Simulation summary

compound & space group & system & theory & result \\
\hline
triclinic TlC$_{4}$O$_{2}$F$_{2}$ & P-1 & n-type conduction & r²SCAN+SOC & Seebeck coefficient (1e+18 cm⁻³ doping, 300 K) -521 μV K⁻¹; Seebeck coefficient (1e+19 cm⁻³ doping, 300 K) -324 μV K⁻¹; Seebeck coefficient (1e+20 cm⁻³ doping, 300 K) -144 μV K⁻¹; Seebeck coefficient (1e+21 cm⁻³ doping, 300 K) -28 μV K⁻¹ \\
Hg3AsS4Cl & P63mc & holes & HSE06+SOC & Seebeck coefficient (1e+18 cm⁻³ doping, 600 K) 708 μV K⁻¹; Seebeck coefficient (1e+19 cm⁻³ doping, 600 K) 509 μV K⁻¹; Seebeck coefficient (1e+20 cm⁻³ doping, 600 K) 310 μV K⁻¹; Seebeck coefficient (1e+21 cm⁻³ doping, 600 K) 107 μV K⁻¹ \\